Computed values

Formula	Case	Functional	Remark	Result
intermediate of the gas-phase ligand exchange Ni(Me-amd)2 + SiH2Cl2 → Ni(Me-amd)Cl + SiH2ClN(C(CH3)(NCH3))(CH3)	singlet, with both the old and the new bonds; Me-amd: N,N'-dimethylacetamidinate	ωB97X-D3(BJ)	spin-contaminated	length of the Ni–N bond that is cleaved in the reaction 1.94 Å; Mayer bond order (MBO) of the Ni–N bond cleaved during the reaction 0.57; length of the Si–Cl bond that is cleaved in the reaction 2.32 Å; Mayer bond order (MBO) of the Si–Cl bond cleaved during the reaction 0.75; r(Ni–Cl) for the bond made in the reaction 2.62 Å; Mayer bond order of the Ni–Cl bond formed in the reaction 0.19
product complex of the gas-phase abstraction Ni(acac)2 + NH2 → Ni(CH3C(O)CHC(CH2)O)(acac) + NH3	quartet; acac: acetylacetonate	ωB97X-V	-	r_Ni–N (extra reactant–reactant bond) 2.10 Å; Ni-N MBO (additional reactant–reactant bond) 0.40; total Hirshfeld charge of the reactant 1 fragment -0.09 e; fragment spin population of reactant 1 2.96
protolysis NiCl2 + (CH3)3CNH2 → Ni((CH3)3CNH)Cl + HCl (gas phase)	-	ωB97X-D3(BJ)	-	length of the newly formed Ni–N bond in the first product 1.77 Å; Mayer bond order between the newly bonded Ni and N atoms in the first product 1.08; Hirshfeld atomic charge of nickel in product 1 0.34 e; new H–Cl bond length in the second product 1.28 Å; MBO of the newly formed H–Cl bond in product 2 0.99